Calculations on KAlTe$_{2}$ (space group I4/mcm, no. 140) with evGW@r2SCAN yield a calculated band gap of 3.24 eV.
Calculations on Zn$_{3}$CdO$_{2}$S$_{2}$ (space group C2, no. 5) (under biaxial strain of +2% in the (001) plane) with PET-OMAD-S+D3(BJ) (machine-learned potential) yield an energy relative to the unstrained cell of 3.975 meV/atom and a mean in-plane stress, positive in tension of 2.002 GPa.
Calculations on LaIrZn (space group P$\bar{6}$m2, no. 187) ([1$\bar{1}$00] axis strained uniaxially by +0.8%) with r2SCAN+SOC yield a volume of 22.0 Å³/atom.
With DFT-r2SCAN, we obtain for Cs$_{2}$LiTlCl$_{6}$ (space group Fm$\bar{3}$m, no. 225) (remark: without LO-TO splitting) a highest zone-center phonon of 264 cm-1.